First-principles data

monoclinic V₃SCl₇ in Cm, monoclinic by r2SCAN+U+rVV10 shifted to the HSE06 gap => index of refraction at 589 nm for light polarized 29° from the c-axis 2.06, n(589 nm) at 30° from the a axis 2.22, n_b(589 nm) 2.39
rhombohedral Rb₄DyHo₃Se₈ in R-3m, rhombohedral by r2SCAN+rVV10 shifted to the HSE06 gap => n_o(589 nm) 2.46, real part of the refractive index for E ∥ c at 589 nm 2.32
orthorhombic SrCa₂PbS₄ in Imma, orthorhombic by r2SCAN shifted to the HSE06 gap+SOC => real part of the refractive index for E ∥ a at 589 nm 2.60, n_b(589 nm) 2.61, real part of the refractive index for E ∥ c at 589 nm 2.59
monoclinic AgMnH₂Cl₈ in C2/m, monoclinic by r2SCAN+U+rVV10 shifted to the HSE06 gap => real part of the refractive index for E ∥ c at 589 nm 0.87, refractive index at 589 nm nearly normal to the bc plane 2.01, principal refractive index at 589 nm approximately along b* 2.39
SrAlO(BO3) in Pccn by r2SCAN shifted to the HSE06 gap => real part of the refractive index for E ∥ a at 589 nm 1.64, n_b(589 nm) 1.64, real part of the refractive index for E ∥ c at 589 nm 1.62
trigonal Cs₃NaCr₂Cl₉ in P-3m1, trigonal by r2SCAN+U+rVV10 shifted to the HSE06 gap => n_o(589 nm) 1.59, real part of the refractive index for E ∥ c at 589 nm 1.54
orthorhombic Ba₄OS₃ in Pmm2, orthorhombic by r2SCAN+rVV10 shifted to the HSE06 gap => real part of the refractive index for E ∥ a at 589 nm 2.16, n_b(589 nm) 2.17, real part of the refractive index for E ∥ c at 589 nm 2.17
tetragonal Na₂SnTeS₄ in I-4, tetragonal by r2SCAN+rVV10 shifted to the HSE06 gap => n_o(589 nm) 3.08, real part of the refractive index for E ∥ c at 589 nm 2.39